Simulation summary

At the r2SCAN meta-GGA level, HfMn6Ge6 (P6/mmm) shows an average on-site force constant of Hf of 137 N/m, an average on-site force constant of Mn of 195 N/m and an average on-site force constant of Ge of 143 N/m.

At the r2SCAN meta-GGA level, CuO4PtZn (Imma) shows an average on-site force constant of Cu of 219 N/m, an average on-site force constant of Zn of 145 N/m, an average on-site force constant of Pt of 703 N/m and an average on-site force constant of O of 237 N/m.

At the r2SCAN+rVV10 level, K6MnS4 (P6_3mc) shows an average on-site force constant of K of 36 N/m, an average on-site force constant of Mn of 107 N/m and an average on-site force constant of S of 70 N/m.

According to r2SCAN meta-GGA, Al2Cs3F9 (P6_3/mmc) has an average on-site force constant of Cs of 39 N/m, an average on-site force constant of Al of 403 N/m and an average on-site force constant of F of 133 N/m.

At the r2SCAN meta-GGA level, AsF4KO (P2_1/c) shows an average on-site force constant of K of 35 N/m, an average on-site force constant of As of 750 N/m, an average on-site force constant of O of 309 N/m and an average on-site force constant of F of 170 N/m.

According to r2SCAN meta-GGA, CuIn2PS2 (I-4m2) has an average on-site force constant of Cu of 47 N/m, an average on-site force constant of In of 147 N/m, an average on-site force constant of P of 177 N/m and an average on-site force constant of S of 132 N/m.

At the r2SCAN meta-GGA level, IrSc2 (Fd-3m) shows an average on-site force constant of Sc of 112 N/m and an average on-site force constant of Ir of 97 N/m.

According to r2SCAN+rVV10, NiSe3Si (C2/m) has an average on-site force constant of Ni of 171 N/m, an average on-site force constant of Si of 243 N/m and an average on-site force constant of Se of 158 N/m.

According to r2SCAN meta-GGA, AuO4Sb (Cc) has an average on-site force constant of Au of 435 N/m, an average on-site force constant of Sb of 480 N/m and an average on-site force constant of O of 232 N/m.

At the r2SCAN meta-GGA level, Ag2CuPO4 (P1) shows an average on-site force constant of Ag of 57 N/m, an average on-site force constant of Cu of 153 N/m, an average on-site force constant of P of 896 N/m and an average on-site force constant of O of 306 N/m.

At the r2SCAN+rVV10 level, Ag3S2SbSe2 (C2) shows an average on-site force constant of Ag of 52 N/m, an average on-site force constant of Sb of 226 N/m, an average on-site force constant of Se of 105 N/m and an average on-site force constant of S of 117 N/m.

According to r2SCAN+U, Ba3CoO9Ta2 (P-3m1) has an average on-site force constant of Ba of 112 N/m, an average on-site force constant of Co of 144 N/m, an average on-site force constant of Ta of 500 N/m and an average on-site force constant of O of 184 N/m.

According to r2SCAN+rVV10, CaSc2Se4 (P2/m) has an average on-site force constant of Ca of 82 N/m, an average on-site force constant of Sc of 120 N/m and an average on-site force constant of Se of 103 N/m.

According to r2SCAN meta-GGA, CaMg2Rh (Pnma) has an average on-site force constant of Ca of 63 N/m, an average on-site force constant of Mg of 70 N/m and an average on-site force constant of Rh of 73 N/m.

According to r2SCAN meta-GGA, Ta3B2 (P4/mbm) has an average on-site force constant of Ta of 336 N/m and an average on-site force constant of B of 185 N/m.

According to r2SCAN+U, BiFeSbO6 (P312) has an average on-site force constant of Bi of 171 N/m, an average on-site force constant of Fe of 256 N/m, an average on-site force constant of Sb of 507 N/m and an average on-site force constant of O of 172 N/m.